1. Ca2AgSn2 [C2/m], (31-3) surface: r2SCAN work function 3.7 eV
2. CsCl-type TiCo, (211) surface plane: r2SCAN work function 3.7 eV
3. Rh3BSb [P63/mmc], (10-10) surface: r2SCAN work function 4.5 eV
4. Ho-In compound HoIn [Pm$\bar{3}$m], (111) surface plane: r2SCAN work function 3.7 eV
5. LaNb$_{2}$Ge$_{2}$ (lanthanum niobium germanide) [I4/mmm], (103) surface plane: r2SCAN work function 3.4 eV
6. GdNi [Cmcm], (010) surface: r2SCAN work function 2.7 eV
7. rock-salt titanium monocarbide [Fm$\bar{3}$m], (100) surface plane: LDA work function 4.9 eV; vs observed: work function 3.8 eV ((100) face)
8. La-Pd-Cu compound LaPd$_{6}$Cu$_{6}$ [Immm], (013) surface plane: r2SCAN work function 4.3 eV
9. TiTa$_{2}$C$_{3}$ (titanium tantalum carbide) [Immm], (010) surface plane: PBEsol work function 3.7 eV
10. Mn-Ni-Ga compound MnNi$_{4}$Ga$_{3}$ [R$\bar{3}$m], (01$\bar{1}$8) surface plane: r2SCAN work function 4.8 eV
11. Pd2Se [Pnma], (211) surface: r2SCAN+rVV10 work function 5.1 eV
12. SrNi$_{5}$As$_{3}$ (strontium nickel arsenide) [Cmcm], (010) surface plane, no spin: r2SCAN work function 3.8 eV
13. Zr3GaC [Cmcm], (010) surface: PBEsol work function 3.9 eV
14. FeCo$_{3}$Ge (iron cobalt germanide) [Cmcm], (100) surface plane: r2SCAN work function 4.7 eV
15. Zr$_{5}$Sn$_{3}$O (zirconium tin oxide) [P6$_{3}$/mcm], (0001) surface plane: r2SCAN+rVV10 work function 3.4 eV
16. Ti2Al [I4/mcm], (310) surface: r2SCAN work function 3.8 eV
17. CoNiSb$_{2}$ (cobalt nickel antimonide) [P$\bar{3}$m1], (02$\bar{2}$1) surface plane: r2SCAN work function 4.6 eV
18. Mo-Pd compound MoPd$_{2}$ [Immm], (013) surface plane: r2SCAN work function 4.8 eV
19. LiPd2Al [Fm-3m], (331) surface: r2SCAN work function 4.0 eV
20. HfIrCu [Imma], (110) surface: r2SCAN work function 4.0 eV
21. MgB$_{9}$N [R$\bar{3}$m], (10$\bar{1}$1) surface plane: r2SCAN work function 4.8 eV
22. Tm-Lu-Os compound TmLuOs [Pnma], (102) surface plane: r2SCAN work function 3.1 eV
23. V-Zn-Ga compound VZn$_{2}$Ga [P4/mmm], (111) surface plane: r2SCAN+rVV10 work function 4.7 eV
24. β-tantalum metal [P4$_{2}$/mnm], (310) surface plane: PBEsol work function 4.2 eV; vs observed: Ta (bcc (A2), Im-3m): work function 4.25 eV (thermionic emission)
25. In$_{3}$AsS$_{2}$ [Immm], (011) surface plane: r2SCAN work function 4.1 eV
26. Y$_{2}$CoGe$_{4}$ (yttrium cobalt germanide) [Amm2], (100) surface plane, no spin: r2SCAN work function 3.7 eV
27. Pr-Co-Al compound Pr$_{2}$Co$_{2}$Al [Immm], (112) surface plane, no spin: PBEsol work function 3.3 eV
28. Rh$_{3}$Te$_{4}$ (rhodium telluride) [C2/m], (20$\bar{1}$) surface plane: r2SCAN+rVV10 work function 4.8 eV
29. Nb-Ga-Sn compound Nb$_{5}$GaSn$_{2}$ [I4/mcm], (100) surface plane: r2SCAN work function 4.3 eV
30. Mn17Fe12 [I-43m], (110) surface: r2SCAN work function 4.1 eV
31. Y-Zn-In compound Y$_{4}$Zn$_{3}$In [R$\bar{3}$m], (11$\bar{2}$0) surface plane: r2SCAN work function 3.6 eV
32. Tb-Ir-Hg compound Tb$_{2}$Ir$_{2}$Hg [C2/c], (010) surface plane: r2SCAN work function 3.6 eV